Calculated properties

With binary-encounter-Bethe (BEB) theory on Hartree-Fock orbitals with an ωB97M-V threshold, we obtain for gaseous NH2Cl (name: chloroamine) (remark: not checked against measurements) a maximum total electron-impact ionization cross section of 5.80 Å² and a peak position of the electron-impact ionization cross section of 76 eV.

Calculations on gaseous AgCl(PH3) (name: chloro(phosphine)silver) with binary-encounter-Bethe (BEB) theory on Hartree-Fock orbitals with an ωB97M-V threshold (remark: not checked against measurements; Hartree-Fock's electronic state may differ from DFT's) yield a maximum total electron-impact ionization cross section of 12.9 Å² and a peak position of the electron-impact ionization cross section of 70 eV.

Calculations on gaseous ReOF5 (name: pentafluorooxorhenium) with binary-encounter-Bethe (BEB) theory on Hartree-Fock orbitals with an ωB97M-V threshold (remark: not checked against measurements; Hartree-Fock's electronic state may differ from DFT's) yield a maximum total electron-impact ionization cross section of 8.99 Å² and a peak position of the electron-impact ionization cross section of 126 eV.

Calculations on gaseous FeBr(CO)4 (name: bromotetracarbonyliron) with binary-encounter-Bethe (BEB) theory on Hartree-Fock orbitals with an ωB97M-V threshold (remark: not checked against measurements; Hartree-Fock's electronic state may differ from DFT's) yield a maximum total electron-impact ionization cross section of 16.0 Å² and a peak position of the electron-impact ionization cross section of 92 eV.